Simulation summary

PBEsol+DMFT at 600 K with J = 0.35 eV and a fixed double counting, paramagnetic run on Nb₃Cr₃C (Fd-3m), j: 0.35, double counting: fixed, bands: pbesol, kelvin: 600 finished: paramagnetic DMFT band gap = 0.0 eV, DMFT mass enhancement = 1.14, linear specific-heat coefficient γ (DMFT, per f.u.) = 4.0 mJ/(mol K²), maximum single-axis long-lived local moment of the paramagnetic phase from DMFT = 0.08 μB, largest unscreened (instantaneous) local moment along one axis within DMFT = 1.79 μB
PBEsol+DMFT at 600 K with a fixed double counting, paramagnetic run on Fe₈Ge (I4/mmm) finished: paramagnetic DMFT band gap = 0.0 eV, DMFT mass enhancement = 4.16, linear specific-heat coefficient γ (DMFT, per f.u.) = 228.6 mJ/(mol K²), largest unscreened (instantaneous) local moment along one axis within DMFT = 2.37 μB, maximum single-axis long-lived local moment of the paramagnetic phase from DMFT = 1.79 μB
r2SCAN+DMFT at 600 K with U = 6.9 eV, J = 0.88 eV and a fixed double counting, paramagnetic run on V₆IrSi (Pm-3), u: 6.9, j: 0.88, double counting: fixed, bands: r2scan, kelvin: 600 finished: paramagnetic DMFT band gap = 0.0 eV, DMFT mass enhancement = 1.40, linear specific-heat coefficient γ (DMFT, per f.u.) = 25.9 mJ/(mol K²), maximum single-axis long-lived local moment of the paramagnetic phase from DMFT = 0.28 μB, largest unscreened (instantaneous) local moment along one axis within DMFT = 2.02 μB
PBEsol+DMFT at 600 K with a fixed double counting, paramagnetic run on L12 Fe₃Ga (Pm-3m), double counting: fixed, bands: pbesol, kelvin: 600 finished: paramagnetic DMFT band gap = 0.0 eV, maximum single-axis long-lived local moment of the paramagnetic phase from DMFT = 1.75 μB, largest unscreened (instantaneous) local moment along one axis within DMFT = 2.31 μB
r2SCAN+DMFT at 600 K with a fixed double counting, paramagnetic run on CoOs₃ (P-6m2), double counting: fixed, kelvin: 600 finished: paramagnetic DMFT band gap = 0.0 eV
r2SCAN+DMFT at 600 K with a fixed double counting, paramagnetic run on Cr₂VTe₄ (C2/m) finished: paramagnetic DMFT band gap = 0.0 eV, instantaneous local moment from dynamical mean-field theory = 3.56 μB, long-time μ_loc (DMFT) = 3.35 μB
PBEsol+DMFT at 600 K with a fixed double counting, paramagnetic run on Ti₃Mn (Immm) finished: paramagnetic DMFT band gap = 0.0 eV, DMFT mass enhancement = 1.20, linear specific-heat coefficient γ (DMFT, per f.u.) = 9.4 mJ/(mol K²), largest unscreened (instantaneous) local moment along one axis within DMFT = 1.83 μB, long-time μ_loc (DMFT) = 0.13 μB
r2SCAN+DMFT at 600 K with a fixed double counting and no 4f levels on trivalent Ce, paramagnetic run on CeRuGe₅ (C2/m), double counting: fixed, bands: r2scan, kelvin: 600 finished: paramagnetic DMFT band gap = 0.0 eV, DMFT mass enhancement = 1.06, linear specific-heat coefficient γ (DMFT, per f.u.) = 7.9 mJ/(mol K²), long-time μ_loc (DMFT) = 0.10 μB, instantaneous local moment from dynamical mean-field theory = 1.435 μB
r2SCAN+DMFT at 600 K with a fixed double counting, paramagnetic run on Ca2Ni5Cu12 (R-3m) finished: paramagnetic DMFT band gap = 0.0 eV, DMFT mass enhancement = 1.28, linear specific-heat coefficient γ (DMFT, per f.u.) = 23.3 mJ/(mol K²), largest unscreened (instantaneous) local moment along one axis within DMFT = 0.94 μB, maximum single-axis long-lived local moment of the paramagnetic phase from DMFT = 0.12 μB
r2SCAN+DMFT at 600 K with a fixed double counting, paramagnetic run on Sc3MgCo8 (R3m) finished: paramagnetic DMFT band gap = 0.0 eV
r2SCAN+DMFT at 600 K with a fixed double counting, paramagnetic run on Fe5Al6 (Immm) finished: paramagnetic DMFT band gap = 0.0 eV, largest unscreened (instantaneous) local moment along one axis within DMFT = 2.12 μB, long-time μ_loc (DMFT) = 1.61 μB
r2SCAN+DMFT at 600 K with a fixed double counting, paramagnetic run on Co2FeSi (Fm-3m), double counting: fixed, bands: r2scan, kelvin: 600 finished: paramagnetic DMFT band gap = 0.0 eV, maximum single-axis long-lived local moment of the paramagnetic phase from DMFT = 2.47 μB, largest unscreened (instantaneous) local moment along one axis within DMFT = 2.70 μB
PBEsol+DMFT at 600 K with U = 10.4 eV and J = 0.3 eV, paramagnetic run on NiOsO₄ (Cmmm), u: 10.4, j: 0.3, double counting: following, bands: pbesol, kelvin: 600 finished: paramagnetic DMFT band gap = 0.0 eV, DMFT mass enhancement = 2.69, linear specific-heat coefficient γ (DMFT, per f.u.) = 24.9 mJ/(mol K²), maximum single-axis long-lived local moment of the paramagnetic phase from DMFT = 0.82 μB, largest unscreened (instantaneous) local moment along one axis within DMFT = 1.39 μB
PBEsol+DMFT at 600 K with a fixed double counting, paramagnetic run on Ti₃AlO (Cmcm) finished: paramagnetic DMFT band gap = 0.0 eV, DMFT mass enhancement = 1.23, linear specific-heat coefficient γ (DMFT, per f.u.) = 9.6 mJ/(mol K²), instantaneous local moment from dynamical mean-field theory = 1.627 μB, long-time μ_loc (DMFT) = 0.16 μB
r2SCAN+DMFT at 600 K with a fixed double counting, paramagnetic run on Fe13Ge3 (Pm-3m) finished: paramagnetic DMFT band gap = 0.0 eV, largest unscreened (instantaneous) local moment along one axis within DMFT = 2.66 μB, maximum single-axis long-lived local moment of the paramagnetic phase from DMFT = 2.42 μB
PBEsol+DMFT at 600 K with a fixed double counting, paramagnetic run on antiperovskite Co₃CuN finished: paramagnetic DMFT band gap = 0.0 eV, DMFT mass enhancement = 2.71, linear specific-heat coefficient γ (DMFT, per f.u.) = 105.1 mJ/(mol K²), largest unscreened (instantaneous) local moment along one axis within DMFT = 1.60 μB, maximum single-axis long-lived local moment of the paramagnetic phase from DMFT = 0.84 μB